Simulation summary

GGA-PBE gives cubic diamond (C) a calculated Eg (direct) of 5.574 eV. Experimentally, it has a smallest direct gap of 7.4 eV (diamond, single crystal, 300 K, type IIa, optical). HSE06@PBE predicts that W2SSe3 (Pmn21) (+1.8% shear strain between [100] and [010]) has a calculated Eg (direct) of 1.663 eV.